First-principles data

HSE06 on r2SCAN geometries run on amorphous oxide of In and Zn in the atomic ratio 5:1, O atom (bonded to 4 In; 2.82 Å from the defect) at an O vacancy holding one H (charge -1; as H on metal; the missing O was bonded to 3 In; nearest metals In at 1.8 Å, In at 2.1 Å, In at 2.4 Å, In at 3.4 Å and In at 3.6 Å) (remark: such values missed their lab check; a learned potential made the glass; it may ionize in a larger cell; metals trap two of the electrons, and in HSE06 such forms are almost never as stable as charge +1) finished: quadrupole coupling C_Q of ¹⁷O = 2.26 MHz
r2SCAN meta-GGA run on amorphous oxide of In and Zn in the atomic ratio 2:1, O atom (bonded to 4 In; 3.10 Å from the defect) at interstitial H (charge +1; as a hydroxyl; nearest metals In at 2.6 Å, In at 2.6 Å, In at 2.6 Å, In at 2.7 Å and Zn at 2.8 Å) (remark: such values missed their lab check; a learned potential made the glass; includes a lasting rearrangement of the glass) finished: quadrupole coupling C_Q of ¹⁷O = 2.25 MHz, field-gradient asymmetry η = 0.40
LAK on r2SCAN geometries run on In₂O₃ in the amorphous state, O atom (bonded to 4 In; 2.96 Å from the defect) at an O vacancy (charge +2; the missing O was bonded to 3 In; nearest metals In at 2.0 Å, In at 2.1 Å, In at 2.2 Å, In at 3.4 Å and In at 3.6 Å) (remark: such values missed their lab check; a learned potential made the glass) finished: quadrupole coupling C_Q of ¹⁷O = -3.63 MHz
r2SCAN meta-GGA run on amorphous Ga-Zn oxide (Ga:Zn = 5:1), O atom (bonded to 3 Ga; 2.69 Å from the defect) at an O vacancy holding one H (charge +1; as H on metal; the missing O was bonded to 2 Ga and 1 Zn; nearest metals Ga at 1.8 Å, Ga at 2.2 Å, Zn at 2.4 Å, Ga at 2.9 Å and Ga at 3.1 Å) (remark: such values missed their lab check; a learned potential made the glass) finished: quadrupole coupling C_Q of ¹⁷O = 5.98 MHz, field-gradient asymmetry η = 0.32
r2SCAN meta-GGA run on amorphous oxide of In and Zn in the atomic ratio 1:1, O atom (bonded to 2 In and 2 Zn at 1.94 to 2.31 Å), quenched structure 6, no defects (remark: such values missed their lab check; a learned potential made the glass) finished: quadrupole coupling C_Q of ¹⁷O = 3.35 MHz, field-gradient asymmetry η = 0.57
LAK on r2SCAN geometries run on In-Ga-Zn oxide (amorphous, 3:1:1 metal atomic ratio), O atom (bonded to 2 In, 1 Ga and 1 Zn; 3.22 Å from the defect) at interstitial H (charge +1; as a hydroxyl; nearest metals Ga at 2.4 Å, In at 2.6 Å, Ga at 2.6 Å, In at 2.9 Å and In at 2.9 Å) (remark: such values missed their lab check; a learned potential made the glass) finished: quadrupole coupling C_Q of ¹⁷O = -2.41 MHz
LAK on r2SCAN geometries run on In-Ga-Zn oxide (amorphous, 1:1:2 metal atomic ratio), O atom (bonded to 2 Ga and 1 Zn; 2.79 Å from the defect) at an O vacancy (charge +2; the missing O was bonded to 2 In and 1 Ga; nearest metals In at 2.3 Å, In at 2.3 Å, Ga at 3.2 Å, Ga at 3.3 Å and Ga at 3.3 Å) (remark: such values missed their lab check; a learned potential made the glass; includes a lasting rearrangement of the glass) finished: quadrupole coupling C_Q of ¹⁷O = 5.05 MHz
LAK on r2SCAN geometries run on non-crystalline InGaZnO₄ formed by cooling at 3 kelvin per picosecond, O atom (bonded to 1 In, 1 Ga and 1 Zn; 3.65 Å from the defect) at an O vacancy (charge +2; the missing O was bonded to 1 In and 1 Ga; nearest metals In at 2.3 Å, Zn at 2.9 Å, Ga at 3.1 Å, In at 3.2 Å and In at 3.3 Å) (remark: such values missed their lab check; a learned potential made the glass; includes a lasting rearrangement of the glass) finished: quadrupole coupling C_Q of ¹⁷O = -3.12 MHz